a shorted capacitor of polar (Pca21) HfO2 (001) between Co-ended CoSi2(001) electrodes, 8 cation planes thick, fluorite-type CoSi2 strained to fit the film, abrupt single-domain model, polarization counted from cubic fluorite, polarized from bottom to top, with one O moved from the film's outermost layer into the electrode at the bottom interface, one per 52 Å², neutral cell by r2SCAN+rVV10 (remark: not checked against measurements; the electrode is strained by up to 5.6%) → distance from the vacancy to the nearest Si atom after relaxation 2.46 angstrom, distance from the vacancy to the nearest O atom after relaxation 2.28 angstrom, distance from the vacancy to the nearest Hf atom after relaxation 1.98 angstrom, distance from the vacancy to the nearest Co atom after relaxation 1.76 angstrom, optimised nearest-neighbour separation of the displaced oxygen from silicon 1.68 angstrom, distance from the moved O to the nearest O (after relaxation) 2.51 Å